First-principles data

With DFT (PBEsol), we obtain for Li2 Nb2 O7 Sr1 (I4/mmm) ((001) biaxial strain, ε = -3%) (remark: doubtful: the differences between the cells may be largely numerical noise or rounding) a directional harmonic mean hole mass ⟨1/m<sub>h</sub>*⟩⁻¹ of 1.701 mₑ.
Calculations on Fe1 Ru1 S4 (P2/m) with DFT (PBEsol) yield a directional harmonic mean hole mass ⟨1/m<sub>h</sub>*⟩⁻¹ of 0.846 mₑ, a Hill-averaged shear modulus G<sub>H</sub> of 122.9 GPa, a Hill-averaged Young's modulus of 298.9 GPa, a Poisson's ratio from the Hill-averaged bulk and shear moduli of 0.216 and a polycrystalline longitudinal sound velocity of 7.772 km s⁻¹.
Calculations on silica (SiO<sub>2</sub>) (I4/mmm) with DFT (PBE) (remark: doubtful) yield a directional harmonic mean hole mass ⟨1/m<sub>h</sub>*⟩⁻¹ of 1.737 mₑ.
Calculations on ordered W<sub>0.25</sub>Mo<sub>0.75</sub>S<sub>2</sub> (P-6m2) with DFT-LDA yield a directional harmonic mean hole mass ⟨1/m<sub>h</sub>*⟩⁻¹ of 0.699 mₑ.
Calculations on alpha-boron suboxide (+0.8% axial strain in the [1-100] direction) with DFT (PBEsol) (remark: doubtful) yield a directional harmonic mean hole mass ⟨1/m<sub>h</sub>*⟩⁻¹ of 0.538 mₑ.
Calculations on ordered Ge<sub>1.5</sub>Si<sub>1.5</sub>N<sub>4</sub> (P31c) ((0001) biaxial strain, ε = +3%) with r2SCAN meta-GGA (remark: doubtful) yield a directional harmonic mean hole mass ⟨1/m<sub>h</sub>*⟩⁻¹ of 1.278 mₑ and a strain energy per atom of 26.76 meV per atom.
Calculations on beta-tin nitride (P6<sub>3</sub>/m) with r2SCAN meta-GGA (remark: doubtful) yield a directional harmonic mean hole mass ⟨1/m<sub>h</sub>*⟩⁻¹ of 2.686 mₑ.
Calculations on BiNbC2 (P63mc) with DFT (PBE) yield a directional harmonic mean hole mass ⟨1/m<sub>h</sub>*⟩⁻¹ of 0.432 mₑ.
With DFT (PBEsol), we obtain for Fe1 La2 Li1 O6 (R-3) ((0001) biaxial strain, ε = +1.2%) a directional harmonic mean hole mass ⟨1/m<sub>h</sub>*⟩⁻¹ of 1.127 mₑ, a largest single-site spin moment (m<sub>max</sub>) of 2.289 μB, a strain energy per atom of 1.912 meV per atom and a mean biaxial stress (tension positive) of 2.588 GPa.
With optB88-vdW, we obtain for 3R-MoTe2 (R3m) a directional harmonic mean hole mass ⟨1/m<sub>h</sub>*⟩⁻¹ of 1.322 mₑ.
With DFT (PBEsol), we obtain for ordered Sn<sub>0.75</sub>Si<sub>0.25</sub>O<sub>2</sub> (C2/m) (+1% equibiaxial strain in (001), other strain components zero) a directional harmonic mean hole mass ⟨1/m<sub>h</sub>*⟩⁻¹ of 1.487 mₑ, a strain energy per atom of 2.945 meV per atom and a mean biaxial stress (tension positive) of 4.728 GPa.
With rSCAN, we obtain for C1 Ge1 Si14 (P-42m) (remark: doubtful: the gap is so narrow that the bands may be inverted) a directional harmonic mean hole mass ⟨1/m<sub>h</sub>*⟩⁻¹ of 0.223 mₑ.
Calculations on ordered Cd<sub>0.25</sub>Zn<sub>0.75</sub>O (Pm) with DFT (PBEsol) (remark: doubtful: the gap is so narrow that the bands may be inverted) yield a directional harmonic mean hole mass ⟨1/m<sub>h</sub>*⟩⁻¹ of 0.198 mₑ.
Calculations on Hf1 Mo1 O5 (Pmn2<sub>1</sub>) (uniaxial [010] strain of +2.4%, laterally clamped) with DFT (PBE) yield a directional harmonic mean hole mass ⟨1/m<sub>h</sub>*⟩⁻¹ of 1.666 mₑ and a σ (uniaxial, tension positive) of 6.324 GPa.
Calculations on Bi1 F6 K1 Na2 (Fm-3m) with DFT (PBEsol) yield a directional harmonic mean hole mass ⟨1/m<sub>h</sub>*⟩⁻¹ of 1.699 mₑ.
With DFT (PBEsol), we obtain for Li1 Nb1 O6 Sr1 Zr1 (F-43m) (remark: doubtful) a directional harmonic mean hole mass ⟨1/m<sub>h</sub>*⟩⁻¹ of 1.474 mₑ.